First-principles data

Tl$_2$GeTe$_3$O$_{12}$ (space group R-3m, #166) by r²SCAN => EFG V$_{zz}$ (Tl) 0.67 ×10²¹ V/m², EFG asymmetry (Tl) 0.00, EFG V$_{zz}$ (Ge) -0.75 ×10²¹ V/m², EFG asymmetry (Ge) 0.00, absolute value of eQV_zz/h at the germanium nucleus 3.54 MHz, maximum germanium nuclear quadrupole resonance (NQR) frequency 0.590 MHz
nickel(II) bromide (space group R-3m, #166) by r2SCAN+U+rVV10 => EFG V$_{zz}$ (Ni) 0.30 ×10²¹ V/m², EFG asymmetry (Ni) 0.00, absolute value of eQV_zz/h at the nickel nucleus 1.17 MHz, maximum nickel nuclear quadrupole resonance (NQR) frequency 0.585 MHz, EFG V$_{zz}$ (Br) -5.16 ×10²¹ V/m², EFG asymmetry (Br) 0.00
RbAgCeF6 (space group P312) by r²SCAN => EFG V$_{zz}$ (Ce) 5.84 ×10²¹ V/m², EFG asymmetry (Ce) 0.00, EFG V$_{zz}$ (F) -2.46 ×10²¹ V/m², EFG asymmetry (F) 0.58
Sr2InTaO6 (space group P21/c) by r²SCAN => EFG V$_{zz}$ (Sr) -4.33 ×10²¹ V/m², EFG asymmetry (Sr) 0.61, absolute value of eQV_zz/h at the strontium nucleus 31.9 MHz, maximum strontium nuclear quadrupole resonance (NQR) frequency 5.15 MHz, EFG V$_{zz}$ (In) 0.90 ×10²¹ V/m², EFG asymmetry (In) 0.30
C$_{15}$H$_{17}$N$_3$O$_2$S (space group P-1, #2) by r2SCAN+rVV10 => EFG V$_{zz}$ (S) 19.4 ×10²¹ V/m², EFG asymmetry (S) 0.96, absolute value of eQV_zz/h at the sulfur nucleus 32.5 MHz, maximum sulfur nuclear quadrupole resonance (NQR) frequency 18.6 MHz
In$_2$ClF (space group P2$_1$/m, #11) by r2SCAN+rVV10 => EFG V$_{zz}$ (Cl) -2.78 ×10²¹ V/m², EFG asymmetry (Cl) 0.03, absolute value of eQV_zz/h at the chlorine nucleus 5.48 MHz, maximum chlorine nuclear quadrupole resonance (NQR) frequency 2.74 MHz, EFG V$_{zz}$ (F) -1.50 ×10²¹ V/m², EFG asymmetry (F) 0.88
Ba$_3$U$_2$O$_{19}$As$_4$ (space group C2/c, #15) by r²SCAN => EFG V$_{zz}$ (U) 90.3 ×10²¹ V/m², EFG asymmetry (U) 0.37
SnAg$_2$CaSe$_4$ (space group Imma, #74) by r²SCAN => EFG V$_{zz}$ (Ca) -0.45 ×10²¹ V/m², EFG asymmetry (Ca) 0.76, absolute value of eQV_zz/h at the calcium nucleus 0.442 MHz, maximum calcium nuclear quadrupole resonance (NQR) frequency 0.089 MHz, EFG V$_{zz}$ (Sn) -5.21 ×10²¹ V/m², EFG asymmetry (Sn) 0.01
InCu$_3$Mg$_2$ (space group P6$_3$/mmc, #194) by r²SCAN => EFG V$_{zz}$ (Mg) -0.26 ×10²¹ V/m², EFG asymmetry (Mg) 0.00, absolute value of eQV_zz/h at the magnesium nucleus 1.25 MHz, maximum magnesium nuclear quadrupole resonance (NQR) frequency 0.375 MHz, EFG V$_{zz}$ (Cu) -3.79 ×10²¹ V/m², EFG asymmetry (Cu) 0.36
BiCu3O2(SeO3)2I (space group Pmmn) by r2SCAN+U+rVV10 => EFG V$_{zz}$ (I) -16.3 ×10²¹ V/m², EFG asymmetry (I) 0.25, absolute value of eQV_zz/h at the iodine nucleus 272 MHz, maximum iodine nuclear quadrupole resonance (NQR) frequency 80.5 MHz
C$_6$H$_{11}$ClNO$_2$Rh (space group P-1, #2) by r2SCAN+rVV10 => EFG V$_{zz}$ (N) -4.61 ×10²¹ V/m², EFG asymmetry (N) 0.41, absolute value of eQV_zz/h at the nitrogen nucleus 2.28 MHz, maximum nitrogen nuclear quadrupole resonance (NQR) frequency 1.95 MHz, EFG V$_{zz}$ (Rh) -3.40 ×10²¹ V/m², EFG asymmetry (Rh) 0.26
Au7GaBi2 (space group P-4m2) by r²SCAN => EFG V$_{zz}$ (Ga) 2.98 ×10²¹ V/m², EFG asymmetry (Ga) 0.00, absolute value of eQV_zz/h at the gallium nucleus 12.3 MHz, maximum gallium nuclear quadrupole resonance (NQR) frequency 6.16 MHz, EFG V$_{zz}$ (Bi) -14.2 ×10²¹ V/m², EFG asymmetry (Bi) 0.24
C11H9FN2O2 (space group P-1) by r2SCAN+rVV10 => EFG V$_{zz}$ (F) 28.8 ×10²¹ V/m², EFG asymmetry (F) 0.10
Y$_6$Si$_2$Se$_3$S (space group C2/m, #12) by r²SCAN => EFG V$_{zz}$ (Si) 0.14 ×10²¹ V/m², EFG asymmetry (Si) 0.37, EFG V$_{zz}$ (S) -1.19 ×10²¹ V/m², EFG asymmetry (S) 0.05, absolute value of eQV_zz/h at the sulfur nucleus 2.00 MHz, maximum sulfur nuclear quadrupole resonance (NQR) frequency 1.00 MHz
ThIn$_3$Cl$_7$ (space group Cm, #8) by r2SCAN+rVV10 => EFG V$_{zz}$ (Th) 5.81 ×10²¹ V/m², EFG asymmetry (Th) 0.29, absolute value of eQV_zz/h at the thorium nucleus 437 MHz, maximum thorium nuclear quadrupole resonance (NQR) frequency 129 MHz
Pd$_2$CaSr$_2$ (space group P4/mbm, #127) by r²SCAN => EFG V$_{zz}$ (Sr) 4.60 ×10²¹ V/m², EFG asymmetry (Sr) 0.47, absolute value of eQV_zz/h at the strontium nucleus 33.9 MHz, maximum strontium nuclear quadrupole resonance (NQR) frequency 5.55 MHz, EFG V$_{zz}$ (Ca) 2.11 ×10²¹ V/m², EFG asymmetry (Ca) 0.00
Tl$_2$H$_2$Te (space group R-3m, #166) by r2SCAN+rVV10 => EFG V$_{zz}$ (Tl) 2.09 ×10²¹ V/m², EFG asymmetry (Tl) 0.00, EFG V$_{zz}$ (H) 3.08 ×10²¹ V/m², EFG asymmetry (H) 0.00, absolute value of eQV_zz/h at the hydrogen nucleus 0.213 MHz, maximum hydrogen nuclear quadrupole resonance (NQR) frequency 0.159 MHz
Ir$_3$ZrCa$_2$ (space group P6$_3$/mmc, #194) by r²SCAN => EFG V$_{zz}$ (Ca) 1.71 ×10²¹ V/m², EFG asymmetry (Ca) 0.00, absolute value of eQV_zz/h at the calcium nucleus 1.69 MHz, maximum calcium nuclear quadrupole resonance (NQR) frequency 0.362 MHz, EFG V$_{zz}$ (Zr) -15.0 ×10²¹ V/m², EFG asymmetry (Zr) 0.00
Fr3K(TeO3)2 (space group P-3m1) by r2SCAN+rVV10 => EFG V$_{zz}$ (O) 10.8 ×10²¹ V/m², EFG asymmetry (O) 0.14, absolute value of eQV_zz/h at the oxygen nucleus 6.68 MHz, maximum oxygen nuclear quadrupole resonance (NQR) frequency 2.00 MHz
In$_2$ZnSr (space group Cmcm, #63) by r²SCAN => EFG V$_{zz}$ (Sr) 0.86 ×10²¹ V/m², EFG asymmetry (Sr) 0.27, absolute value of eQV_zz/h at the strontium nucleus 6.38 MHz, maximum strontium nuclear quadrupole resonance (NQR) frequency 1.06 MHz, EFG V$_{zz}$ (Zn) -1.91 ×10²¹ V/m², EFG asymmetry (Zn) 0.52
TaO2Br (space group Cmcm) by r2SCAN+rVV10 => EFG V$_{zz}$ (Ta) -51.0 ×10²¹ V/m², EFG asymmetry (Ta) 0.65, absolute value of eQV_zz/h at the tantalum nucleus 3907 MHz, maximum tantalum nuclear quadrupole resonance (NQR) frequency 800 MHz, EFG V$_{zz}$ (Br) -26.1 ×10²¹ V/m², EFG asymmetry (Br) 0.32
PdIr$_2$RhLa$_6$ (space group R3, #146) by r²SCAN => EFG V$_{zz}$ (Rh) -4.91 ×10²¹ V/m², EFG asymmetry (Rh) 0.00, EFG V$_{zz}$ (Pd) -5.95 ×10²¹ V/m², EFG asymmetry (Pd) 0.00, absolute value of eQV_zz/h at the palladium nucleus 95.0 MHz, maximum palladium nuclear quadrupole resonance (NQR) frequency 28.5 MHz
LaRh2Zn2B (space group P4/mmm) by r²SCAN => EFG V$_{zz}$ (La) -15.4 ×10²¹ V/m², EFG asymmetry (La) 0.00, absolute value of eQV_zz/h at the lanthanum nucleus 76.7 MHz, maximum lanthanum nuclear quadrupole resonance (NQR) frequency 16.4 MHz, EFG V$_{zz}$ (Rh) 3.76 ×10²¹ V/m², EFG asymmetry (Rh) 0.57
Au$_3$Mg$_2$Sc (space group P4/mmm, #123) by r²SCAN => EFG V$_{zz}$ (Sc) -0.56 ×10²¹ V/m², EFG asymmetry (Sc) 0.00, absolute value of eQV_zz/h at the scandium nucleus 2.97 MHz, maximum scandium nuclear quadrupole resonance (NQR) frequency 0.636 MHz, EFG V$_{zz}$ (Mg) 0.05 ×10²¹ V/m², EFG asymmetry (Mg) 0.00
C8H10Br3NO8Pb (space group P-1) by r2SCAN+rVV10 => EFG V$_{zz}$ (N) -8.70 ×10²¹ V/m², EFG asymmetry (N) 0.30, absolute value of eQV_zz/h at the nitrogen nucleus 4.30 MHz, maximum nitrogen nuclear quadrupole resonance (NQR) frequency 3.54 MHz, EFG V$_{zz}$ (Pb) -22.2 ×10²¹ V/m², EFG asymmetry (Pb) 0.33
In$_4$PdMg (space group Cmcm, #63) by r²SCAN => EFG V$_{zz}$ (Mg) 1.79 ×10²¹ V/m², EFG asymmetry (Mg) 0.26, absolute value of eQV_zz/h at the magnesium nucleus 8.62 MHz, maximum magnesium nuclear quadrupole resonance (NQR) frequency 2.55 MHz, EFG V$_{zz}$ (Pd) -1.63 ×10²¹ V/m², EFG asymmetry (Pd) 0.46
Fe$_6$Ta$_7$ (space group R-3m, #166) by r²SCAN => EFG V$_{zz}$ (Fe) -2.11 ×10²¹ V/m², EFG asymmetry (Fe) 0.18
CuPF$_7$ (space group Imma, #74) by r2SCAN+U => EFG V$_{zz}$ (Cu) 23.3 ×10²¹ V/m², EFG asymmetry (Cu) 0.06, absolute value of eQV_zz/h at the copper nucleus 124 MHz, maximum copper nuclear quadrupole resonance (NQR) frequency 62.0 MHz, EFG V$_{zz}$ (P) -3.94 ×10²¹ V/m², EFG asymmetry (P) 0.08
Ir$_2$YLaB$_2$N$_2$ (space group P4mm, #99) by r²SCAN => EFG V$_{zz}$ (La) -13.8 ×10²¹ V/m², EFG asymmetry (La) 0.00, absolute value of eQV_zz/h at the lanthanum nucleus 68.8 MHz, maximum lanthanum nuclear quadrupole resonance (NQR) frequency 14.7 MHz, EFG V$_{zz}$ (Y) -10.8 ×10²¹ V/m², EFG asymmetry (Y) 0.00
MnCsSbSe$_3$ (space group Cmc2$_1$, #36) by r2SCAN+rVV10 => EFG V$_{zz}$ (Cs) 6.39 ×10²¹ V/m², EFG asymmetry (Cs) 0.26, absolute value of eQV_zz/h at the cesium nucleus 0.530 MHz, maximum cesium nuclear quadrupole resonance (NQR) frequency 0.113 MHz, EFG V$_{zz}$ (Mn) -3.01 ×10²¹ V/m², EFG asymmetry (Mn) 0.02
Y$_5$As$_4$S (space group I4/m, #87) by r²SCAN => EFG V$_{zz}$ (As) -0.80 ×10²¹ V/m², EFG asymmetry (As) 0.36, absolute value of eQV_zz/h at the arsenic nucleus 6.00 MHz, maximum arsenic nuclear quadrupole resonance (NQR) frequency 3.06 MHz, EFG V$_{zz}$ (S) 0.11 ×10²¹ V/m², EFG asymmetry (S) 0.00
AlSc$_5$ (space group Cmmm, #65) by r²SCAN => EFG V$_{zz}$ (Al) 0.52 ×10²¹ V/m², EFG asymmetry (Al) 0.83, absolute value of eQV_zz/h at the aluminum nucleus 1.85 MHz, maximum aluminum nuclear quadrupole resonance (NQR) frequency 0.503 MHz